Computed values

crystal	symmetry	theory	result
tetragonal CaSnF$_{4}$	P4/mmm, tetragonal	r2SCAN	ab-plane effective electron mass 0.60 m0; electron effective mass along [001] 0.58 m0
monoclinic Ca$_{2}$LaNbO$_{6}$	Pc, monoclinic	r2SCAN	b-axis electron effective mass 1.4 m0; electron effective mass m* along a direction tilted 18° from the reciprocal axis a* 2.2 m0; effective electron mass at 18° to the c direction 2.3 m0
orthorhombic RbCeBr$_{3}$	Pnma, orthorhombic	r2SCAN+U	b-axis electron effective mass 3.5 m0
monoclinic Sr$_{2}$VCl$_{6}$	P2$_{1}$/c, monoclinic	r2SCAN+U+rVV10	b-axis electron effective mass 4.7 m0; electron effective mass m$_{e}$* at 13° to [10−1] 25 m0; electron effective mass m$_{e}$* at 22° to [101] 49 m0
trigonal CaZnSnF$_{6}$	P312, trigonal	r2SCAN	ab-plane effective electron mass 0.77 m0; electron effective mass along [001] 0.62 m0
C27H41NO8S	P1	r2SCAN+rVV10	m$_{e}$* along a 3.9 m0
rhombohedral MgTiF$_{6}$ (magnesium hexafluorotitanate)	R-3, rhombohedral	r2SCAN	ab-plane effective electron mass 31 m0; electron effective mass along [001] 23 m0
trigonal CsPr(SeO$_{4}$)$_{2}$	P-3, trigonal	r2SCAN	ab-plane effective electron mass 0.61 m0; electron effective mass along [001] 0.68 m0
KCo2CrCl8	R-3	r2SCAN+U+rVV10	ab-plane effective electron mass 18 m0
orthorhombic Ca(NH$_{3}$)$_{2}$(BH$_{4}$)$_{2}$ (calcium borohydride diammoniate)	Pbcn, orthorhombic	r2SCAN+rVV10	m$_{e}$* along a 0.60 m0; electron effective mass along [001] 0.87 m0; b-axis electron effective mass 0.92 m0
CsNa2P	Pmmn	r2SCAN+rVV10	electron effective mass along [001] 0.16 m0; m$_{e}$* along a 0.19 m0; b-axis electron effective mass 0.22 m0
K3SrPu2O9	Cm	r2SCAN	b-axis electron effective mass 3.1 m0; m$_{e}$* along a 5.5 m0
ZnHSe	C2/m	r2SCAN+rVV10	b-axis electron effective mass 0.16 m0; m$_{e}$* along a 0.16 m0
monoclinic Na$_{2}$GaCrO$_{4}$	P2/m, monoclinic	r2SCAN+U	b-axis electron effective mass 1.1 m0; effective mass of electrons at an angle of 2° to the crystallographic a axis 1.2 m0; electron mass 2° off the ab-plane normal 8.2 m0
trigonal TlBiCdCl$_{6}$	P-31c, trigonal	r2SCAN+rVV10	ab-plane effective electron mass 1.1 m0; electron effective mass along [001] 1.1 m0
hexagonal MgAs$_{2}$O$_{6}$	P6$_{3}$/mcm, hexagonal	r2SCAN	ab-plane effective electron mass 0.37 m0; electron effective mass along [001] 0.47 m0